Simulation summary

compound  symmetry  theory  shortest Cu–S bond length [angstrom]  shortest Cu–Se bond length [angstrom]  shortest Sc–S bond length [angstrom]
rhombohedral CuSc₂SeS₃  R3̄m  r2SCAN meta-GGA  2.29  2.42  2.57